DFT results

compound, space group, method, result
Ca2GeSe4, Pnma, r2SCAN+rVV10, energy of formation -1.45 eV per atom
Sc4RuCu2Al, R-3m, r²SCAN, nearest neighbours (Sc–Ru) 2.68 Å; nearest neighbours (Sc–Cu) 2.74 Å; nearest neighbours (Sc–Al) 2.89 Å